Computed values

lithium hydroselenide [Cc, No. 9] (+0.8% uniaxial strain along [001]) was studied in optB88-vdW, where its energy relative to the unstrained cell equals 0.085 meV/atom and its uniaxial stress, positive in tension equals 0.203 GPa.